With PBEsol on r2SCAN+rVV10 geometries, we obtain for a shorted capacitor of wurtzite Ga0.67Sc0.33N (0001) between Al-ended NiAl(001) electrodes (8 cation planes thick, ordered alloy with zigzag chains of the rarer cation, CsCl-type NiAl strained to fit the film, abrupt single-domain model) (remark: the same calculation in r2SCAN+rVV10 missed its lab check; includes any change in the interface's bonding) a change in the electron barrier on polarization switching (pointing away from the electrode minus toward it) of -0.93 eV.
With r2SCAN+rVV10, we obtain for the TiN/o-Hf0.5Zr0.5O2/TiN stack in short circuit ((001)-oriented Pca2_1 film, Ti-terminated (111) electrodes) (8 cation planes thick, ordered alloy, rock-salt TiN strained to fit the film, abrupt single-domain model, polarization counted from cubic fluorite, with 1/2 O removed for each outermost cation at its top interface, at the bottom electrode) (remark: this method missed its lab check; includes any change in the interface's bonding) a change in the electron barrier on polarization switching (pointing away from the electrode minus toward it) of 0.57 eV and an effective screening length of 0.053 Å.
Calculations on the short-circuited Pt/o-Hf0.5Zr0.5O2/Pt heterostructure (polar Pca2_1 phase, all layers (111)-oriented) (6 cation planes thick, ordered alloy, fcc Pt strained to fit the film, abrupt single-domain model, polarization counted from cubic fluorite, with 1/2 H added for each outermost cation at its top interface, at the bottom electrode) with r2SCAN+rVV10 (remark: this method missed its lab check; an electrode reconstructed; includes any change in the interface's bonding) yield a change in the electron barrier on polarization switching (pointing away from the electrode minus toward it) of 0.06 eV and an effective screening length of 0.008 Å.
With r2SCAN+rVV10, we obtain for a Pca2_1 Hf0.5Zr0.5O2(001) ferroelectric capacitor with Si-terminated CoSi2(001) electrodes under short-circuit boundary conditions (8 cation planes thick, ordered alloy, fluorite-type CoSi2 strained to fit the film, abrupt single-domain model, polarization counted from cubic fluorite, with 1/2 O removed and 1/2 F added for each outermost cation at its top interface, at the top electrode) (remark: this method missed its lab check; the electrode is strained by up to 5.1%; includes any change in the interface's bonding) a change in the electron barrier on polarization switching (pointing away from the electrode minus toward it) of -0.68 eV and an effective screening length of -0.052 Å.
With RPBE on r2SCAN+rVV10 geometries, we obtain for a shorted capacitor of wurtzite Zn0.67Mg0.33O (0001) between Zr-ended ZrB2(0001) electrodes (8 cation planes thick, ordered alloy with zigzag chains of the rarer cation, AlB2-type ZrB2 strained to fit the film, single domain) (remark: the same calculation in r2SCAN+rVV10 missed its lab check; an interface reacted; sensitive to the k-mesh; carriers spilled into the film in r2SCAN+rVV10, so barriers and fields reflect a pinned band edge, not the interface; includes any change in the interface's bonding) a change in the electron barrier on polarization switching (pointing away from the electrode minus toward it) of -0.83 eV.
Calculations on the short-circuited W(110)/Pca2_1-Hf0.5Zr0.5O2(001)/W(110) heterostructure (8 cation planes thick, ordered alloy, bcc W strained to fit the film, abrupt single-domain model, polarization counted from cubic fluorite, with Sc in place of all the outermost cations and 1/2 O removed for each outermost cation at its top interface, at the top electrode) with TASK on r2SCAN+rVV10 geometries (remark: the same calculation in r2SCAN+rVV10 missed its lab check; includes any change in the interface's bonding) yield a change in the electron barrier on polarization switching (pointing away from the electrode minus toward it) of 1.73 eV.
With LDA on r2SCAN+rVV10 geometries, we obtain for a parallel-plate capacitor of wurtzite-type Al0.86B0.14N(0001) with both Al(111) plates grounded (monodomain ferroelectric 8 cation layers thick, fcc Al strained to be commensurate with it, less abundant cation ordered into zigzag chains, sharp interfaces) (remark: the same calculation in r2SCAN+rVV10 missed its lab check; the electrode is strained by up to 5.2%; an electrode reconstructed; includes any change in the interface's bonding) a change in the electron barrier on polarization switching (pointing away from the electrode minus toward it) of -0.02 eV.
With LDA on r2SCAN+rVV10 geometries, we obtain for (0001)-oriented wurtzite Al0.67Sc0.33N between short-circuited titanium-terminated TiN(111) electrodes (8 cation planes thick, ordered alloy with zigzag chains of the rarer cation, rock-salt TiN strained to fit the film, abrupt single-domain model, with 1 N removed and 1 O added for each outermost cation at its top interface, at the bottom electrode) (remark: the same calculation in r2SCAN+rVV10 missed its lab check; the electrode is strained by up to 5.6%; a band edge is near the Fermi level in r2SCAN+rVV10, so carriers may spill into the film; includes any change in the interface's bonding) a change in the electron barrier on polarization switching (pointing away from the electrode minus toward it) of -1.12 eV.
With PBEsol on r2SCAN+rVV10 geometries, we obtain for a shorted capacitor of tetragonal (P4mm) PbTiO3 (001) between Ir(001) electrodes (16 cation planes thick, ending in TiO2 below and PbO above, fcc Ir strained to fit the film, abrupt single-domain model, at the top electrode) (remark: the same calculation in r2SCAN+rVV10 missed its lab check; carriers spilled into the film in r2SCAN+rVV10, so barriers and fields reflect a pinned band edge, not the interface; includes any change in the interface's bonding) a change in the electron barrier on polarization switching (pointing away from the electrode minus toward it) of -0.21 eV.
With LDA on r2SCAN+rVV10 geometries, we obtain for the short-circuited Mo(110)/Pca2_1-Hf0.5Zr0.5O2(001)/Mo(110) heterostructure (8 cation planes thick, ordered alloy, bcc Mo strained to fit the film, abrupt single-domain model, polarization counted from cubic fluorite, with Ta in place of all the outermost cations and 1/2 O added for each outermost cation at its top interface, at the bottom electrode) (remark: the same calculation in r2SCAN+rVV10 missed its lab check; includes any change in the interface's bonding) a change in the electron barrier on polarization switching (pointing away from the electrode minus toward it) of 0.10 eV.